DFT results

YPd3Pt2 [R-3m]; r2SCAN; reflectance at 450 nm: 40 %; reflectance at 550 nm: 50 %; reflectance at 633 nm: 59 %; reflectance at 650 nm: 60 %
As4 Ge1 Y5 [I4/m]; r2SCAN; reflectance at 450 nm: 31 %; reflectance at 550 nm: 31 %; reflectance at 633 nm: 32 %; reflectance at 650 nm: 33 %
As1 Cu1 O1 Th1 [P4/nmm]; r2SCAN; reflectance at 450 nm: 45 %; reflectance at 550 nm: 44 %; reflectance at 633 nm: 44 %; reflectance at 650 nm: 44 %
Pd2 Rh1 Sc1 Sn3 Y2 [Amm2]; r2SCAN; reflectance at 450 nm: 47 %; reflectance at 550 nm: 49 %; reflectance at 633 nm: 48 %; reflectance at 650 nm: 47 %
Fe8Sn [I4/mmm]; r2SCAN; reflectance at 450 nm: 51 %; reflectance at 550 nm: 55 %; reflectance at 633 nm: 57 %; reflectance at 650 nm: 57 %
La₂Pd₂Pt₅Sb (lanthanum palladium platinum antimonide) [P4/mbm]; r2SCAN; reflectance at 450 nm: 50 %; reflectance at 550 nm: 57 %; reflectance at 633 nm: 57 %; reflectance at 650 nm: 57 %
Zn₃Al₂ intermetallic [Fddd]; r2SCAN; reflectance at 450 nm: 86 %; reflectance at 550 nm: 83 %; reflectance at 633 nm: 79 %; reflectance at 650 nm: 78 %
CoS2 [Pa-3]; r2SCAN; reflectance at 450 nm: 41 %; reflectance at 550 nm: 36 %; reflectance at 633 nm: 35 %; reflectance at 650 nm: 34 %